DFT results

| Crystal | System | Method | Lattice constant c [Å] | Density [g/cm³] | Mean distance to the nearest neighbour [Å] | Shortest distance from Cu to its first shell of neighbours [Å] | Longest distance from Cu to its first shell of neighbours [Å] | Mean transverse strain [%] | experimental value |
|---|---|---|---|---|---|---|---|---|---|
| L1₁-ordered PtCu | -0.5% uniaxial strain along [11-20] | r2SCAN | 12.82 | 15.76 | 2.649 | 2.649 | 2.717 | 0.157 | unstrained PtCu (hongshiite, R-3m): density 15.63 g/cm³; unstrained PtCu (L1_1 (rhombohedral, ordered), R-3m): a = 2.7, c = 12.9 Å |